Crystal	Symmetry	Case	Theory	Remark	Density of states within about 0.4 eV of the Fermi level [states/eV per atom]
cubic Sc₄SeS₃	Pm-3m	-	DFT (PBEsol)	-	0.556
orthorhombic La₃Ga₃Ge	Imm2	neutral Ge monovacancy, 35-atom simulation cell	DFT (PBEsol)	-	0.852
tetragonal Sc₂TiZnN	P4/mmm	neutral H interstitial, 30-atom simulation cell	WC	-	0.554
rhombohedral BaHf₄S₈	R-3m	-	DFT (r2SCAN)	-	0.333
δ′-NbN	-	substitutional Pt impurity at the Nb site, 1 in every 18 substituted	TM	-	0.244
pyrite-type RuO₂	-	substitutional Bi impurity at the Ru site, 12.5% Bi doping	vdW-DF3-opt1	-	0.591
orthorhombic La₂Rh₄GaAs₃	C222	substitutional Pd impurity at the Rh site (site 2 of 3), 1 in every 12 substituted	DFT (r2SCAN)	-	0.612
γ′-TaCo₃	-	-	SG4	-	1.075
ZrRh3Zn2	P-3m1	V substituting for Zr, 1 in 6	hybrid DFT (HSE06)	-	0.295
L10 AuCu	-	substitutional Ge impurity at the Au site, 1 in every 16 substituted	hybrid DFT (HSE06)	doubtful: it relaxed to a cell whose proportions differ from the given one's by over 8%	0.232
orthorhombic Sr₂Pd₄GeAs₃	C222	-	DFT (PBEsol)	-	0.516
Nb4O5	P42/nmc	Fe substituting for Nb, 1 in 16	DFT (r2SCAN)	doubtful: the cells may be in different spin or electronic states, so their differences needn't come from the stated change	0.214